DFT results

[DD-PBE0 on HSE06 geometries] A-La2O3, complex formed by a F-for-O substitution and a La vacancy, charge -3, spin 1/2, on the O site with 4 La at a mean 2.39 Å, about Cs symmetry, nucleus: La with 7 O at 2.32 to 2.72 Å, 6.75 Å from the atom with the most spin (remark: hardly checked against measurements for such a metal; the orbital term is left out, and may be large; the isotropic part lacks core polarization): ¹³⁹La Fermi contact hyperfine coupling = 17.0 MHz, anisotropic ¹³⁹La hyperfine coupling constant b (A∥ = a + 2b) = -0.33 MHz